According to r2SCAN, the Nᵢ defect in alpha-quartz SiO₂ (charge -1, atom: O with 1 N at 1.46 Å and 1 Si at 1.83 Å, part of the defect) has a Bader charge of O (ground state) of -0.92 e and a change in the Bader charge of O (from the perfect crystal) of 0.70 e. At the optB88-vdW//rev-vdW-DF2 level, Ta(CH₂)(CH₃)(ads) → Ta(CH₃)(ads) + CH₂(ads) on TaSi₂(101̄2) with Si termination (remark: the same calculation in rev-vdW-DF2 missed its lab check) shows an activation barrier from the adsorbed reactant of 0.94 eV.